Calculated properties

Formula & Space group & Case & experiment & Functional & Remark & Result \\
\hline
4H-SiC & - & - & thermal conductivity 4.9 W/(cm K) (4H, 300 K), thermal conductivity 4.8 W/(cm K) (4H, single crystal, 5e+15 carriers per cm³, in the basal plane, 298 K, n-type, steady-state temperature difference), thermal conductivity 324 W/(m K) (4H, single crystal, along c, 300 K, semi-insulating) & PET-MAD-S 1.6 (machine-learned potential) & - & orientation-averaged phonon thermal conductivity at 300 K 396.6 W m⁻¹ K⁻¹; κph(300 K) perpendicular to the c axis 424.8 W m⁻¹ K⁻¹; κL along the c axis at 300 K 340.1 W m⁻¹ K⁻¹; average κL at 300 K (isotopically pure) 435.6 W m⁻¹ K⁻¹ \\
In3Al2As2P3 & Imm2 & - & - & PET-OMAD-S+D3(BJ) (machine-learned potential) & - & orientation-averaged phonon thermal conductivity at 300 K 13.06 W m⁻¹ K⁻¹; average κL at 300 K (isotopically pure) 13.08 W m⁻¹ K⁻¹ \\
cubic InP & F-43m & +1.2% shear strain between [110] and [001] & unstrained InP (cubic, F-43m): thermal conductivity 70 W/(m K) & PET-OMAD-S (machine-learned potential) & - & orientation-averaged phonon thermal conductivity at 300 K 57.66 W m⁻¹ K⁻¹; average κL at 300 K (isotopically pure) 58.23 W m⁻¹ K⁻¹ \\
Mg3ZnO4 & Cmmm & +1% biaxial strain in the (001) plane & - & r2SCAN & - & orientation-averaged phonon thermal conductivity at 300 K 17.80 W m⁻¹ K⁻¹; average κL at 300 K (isotopically pure) 18.46 W m⁻¹ K⁻¹ \\
wurtzite BN & - & - & BN (hexagonal (α-BN), P63/mmc): thermal conductivity 2.9 W/(m K) (along c); BN (hexagonal, P63/mmc): thermal conductivity 585 W/(m K) (in the basal plane, bulk, boron-10 isotopically enriched); BN (phase not stated): thermal conductivity 60 W/(m K) (ceramic, 298 to 373 K) & PET-MAD-S 1.6 (machine-learned potential) & - & orientation-averaged phonon thermal conductivity at 300 K 667.2 W m⁻¹ K⁻¹; κph(300 K) perpendicular to the c axis 678.5 W m⁻¹ K⁻¹; κL along the c axis at 300 K 644.5 W m⁻¹ K⁻¹; average κL at 300 K (isotopically pure) 1184 W m⁻¹ K⁻¹ \\
t-HfO2 & - & at 7.5 GPa & HfO2 (monoclinic, P21/c) at ambient pressure: thermal conductivity 1.14 W/(m K); HfO2 (phase not stated) at ambient pressure: thermal conductivity 1.67 W/(m K) (311 K) & PBEsol & doubtful: two programs disagree under PBEsol & orientation-averaged phonon thermal conductivity at 300 K 7.567 W m⁻¹ K⁻¹; κph(300 K) perpendicular to the c axis 8.263 W m⁻¹ K⁻¹; κL along the c axis at 300 K 6.176 W m⁻¹ K⁻¹; average κL at 300 K (isotopically pure) 7.577 W m⁻¹ K⁻¹ \\
Ge3TiO8 & Pmmm & - & - & PET-OMat-S (machine-learned potential) & - & orientation-averaged phonon thermal conductivity at 300 K 17.21 W m⁻¹ K⁻¹; average κL at 300 K (isotopically pure) 17.62 W m⁻¹ K⁻¹ \\
Mg5Zn2O7 (magnesium zinc oxide) & I4/mmm & at 10 GPa & - & PET-MAD-S 1.6+D3(BJ) (machine-learned potential) & - & orientation-averaged phonon thermal conductivity at 300 K 30.99 W m⁻¹ K⁻¹; κph(300 K) perpendicular to the c axis 36.22 W m⁻¹ K⁻¹; average κL at 300 K (isotopically pure) 32.82 W m⁻¹ K⁻¹ \\